crystal	space group	case	theory	remark	result
3C-SiC	F-43m	Cu on Si's site, neutral, 3 unpaired electrons	PBEsol (partly with r²SCAN force constants) + T-matrix and Boltzmann transport	the same calculation in r2SCAN missed its lab check; leaves out scattering by the defect's spin or reorientation; may not be converged in the phonon mesh; from a small supercell, whose images affect the defect strongly	threshold defect concentration (10% decrease in lattice thermal conductivity κ_lat, 300 K) 2.9e+18 per cm³; threshold defect concentration (50% decrease in lattice thermal conductivity κ_lat, 300 K) 7.2e+19 per cm³
Ru/Pd(100) (single adatom)	-	-	PBEsol	the same calculation in r2SCAN+rVV10 missed its lab check on barriers	ΔE_hop, easy direction 1.212 eV; activation barrier for atomic exchange between the adatom and the surface layer 0.489 eV